PBE gives 2H-WSSe in P63mc a mh* (harmonic average over directions) of 0.710 m_0.

rev-vdW-DF2 predicts that MnSnCl6 in R3 (+2% biaxial strain in the (0001) plane) (remark: doubtful) has a mh* (harmonic average over directions) of 5.091 m_0.

PBE predicts that In2Ga3Al3N8 in Pm has a mh* (harmonic average over directions) of 0.580 m_0.

LDA predicts that ZrTiO4 (zirconium titanate) in I-4m2 (+2% biaxial strain in the (001) plane, other dimensions held) (remark: doubtful) has a mh* (harmonic average over directions) of 2.507 m_0.

PBEsol gives MnTe (manganese monotelluride) in Cmc21 (+1.5% uniaxial strain along [010]) (remark: doubtful) a mh* (harmonic average over directions) of 1.425 m_0. When MnTe (hexagonal, P63/mmc) is measured, the hole mass is 0.3 m_e (single crystal, 6e+18 carriers per cm³, 100 K, p-type, from thermopower and resistivity).

PBEsol gives BaTeO4 (barium tellurate) in F-43m (remark: doubtful) a mh* (harmonic average over directions) of 2.165 m_0.

PBEsol predicts that MgS in P63mc (+1.5% biaxial strain in the (0001) plane) has a mh* (harmonic average over directions) of 0.675 m_0, an energy relative to the unstrained structure of 3.073 meV per atom and an average in-plane stress (tensile positive) of 1.450 GPa.

PBEsol gives HfZrO4 (hafnium zirconate) in Pc (+0.5% biaxial strain in the (001) plane) a mh* (harmonic average over directions) of 1.764 m_0, an energy relative to the unstrained structure of 0.626 meV per atom and an average in-plane stress (tensile positive) of 2.150 GPa.

PBE+D3(BJ) gives Rb3Na2Br5 in I4/mmm a mh* (harmonic average over directions) of 1.542 m_0.

rev-vdW-DF2 predicts that WMo3S4Se4 in Pm (+1% biaxial strain in the (001) plane) has a mh* (harmonic average over directions) of 0.856 m_0, an energy relative to the unstrained structure of 2.650 meV per atom and an average in-plane stress (tensile positive) of 2.335 GPa.

LDA predicts that Rb2ClBr in P4mm has a mh* (harmonic average over directions) of 1.157 m_0.

PBE predicts that Hf3ZrO8 in Pmm2 (+1.2% biaxial strain in the (100) plane) has a mh* (harmonic average over directions) of 1.281 m_0, an energy relative to the unstrained structure of 2.285 meV per atom and an average in-plane stress (tensile positive) of 2.833 GPa.

LDA predicts that HfZrN2O in Cm (+4.5% biaxial strain in the (010) plane) has a mh* (harmonic average over directions) of 1.175 m_0.

PBE gives Mn2PI in Cm (-3% uniaxial strain along [100], other dimensions held) (remark: doubtful) a mh* (harmonic average over directions) of 0.471 m_0.

PBEsol gives an ultrathin sheet of WMoTe4 (-1.2% biaxial strain in its plane) a mh* (harmonic average over directions) of 0.581 m_0, an energy relative to the unstrained structure of 3.967 meV per atom and an average in-plane stress (tensile positive) of -1.425 N/m.

PBE gives ZrGeO4 (zirconium orthogermanate) in I-4m2 a mh* (harmonic average over directions) of 5.802 m_0, a Voigt–Reuss–Hill shear modulus of 50.64 GPa, a polycrystalline Young's modulus (Hill) of 137.4 GPa, a c11 of 272.4 GPa and a c12 of 87.59 GPa.

r²SCAN predicts that RbAgO in I4/mmm (-1% biaxial strain in the (001) plane) (remark: doubtful) has a mh* (harmonic average over directions) of 3.791 m_0.

PBE gives InAl3O6 in R3 a mh* (harmonic average over directions) of 2.241 m_0.

PBE gives ScHf2TaO8 in I-4 (remark: doubtful) a mh* (harmonic average over directions) of 1.694 m_0.

PBEsol predicts that La2PbS4 in I-42d has a mh* (harmonic average over directions) of 0.877 m_0.

PBE predicts that Lu3GaO6 in R3 (remark: doubtful) has a mh* (harmonic average over directions) of 2.422 m_0.

TPSS gives LaTaO4 in P2/c a mh* (harmonic average over directions) of 1.906 m_0.

PBEsol gives Na2Hf3Cl8 in R3m (on the lattice of Na2Ti3Cl8) (remark: doubtful: the gap is so narrow that the bands may be inverted) a mh* (harmonic average over directions) of 1.495 m_0.

PBE predicts that LaF3 (lanthanum(III) fluoride) in Pnma (-1% uniaxial strain along [100]) (remark: doubtful) has a mh* (harmonic average over directions) of 7.432 m_0.

PBEsol predicts that BaGa2ZrO6 in R32 has a mh* (harmonic average over directions) of 1.301 m_0.

PBEsol predicts that vacancy-ordered double perovskite Cs2SnCl6 in Fm-3m (remark: doubtful) has a mh* (harmonic average over directions) of 1.708 m_0.

PBE+D3(BJ) gives Si2GeO6 in C222 (+2% biaxial strain in the (100) plane, other dimensions held) (remark: doubtful) a mh* (harmonic average over directions) of 2.946 m_0.

PW91 predicts that antifluorite dilithium telluride (at 0.5 GPa) has a mh* (harmonic average over directions) of 0.466 m_0.

r²SCAN gives Pb2HfZrO6 in P4/mmm (remark: doubtful) a mh* (harmonic average over directions) of 0.506 m_0.

PBE predicts that Ge4S3Se5 in C2 (remark: doubtful) has a mh* (harmonic average over directions) of 1.679 m_0.

optB88-vdW gives cubic strontium hafnium oxide in Pm-3m (remark: doubtful) a mh* (harmonic average over directions) of 1.209 m_0.

PBE gives SnWO5 in I4mm (remark: doubtful) a mh* (harmonic average over directions) of 1.550 m_0.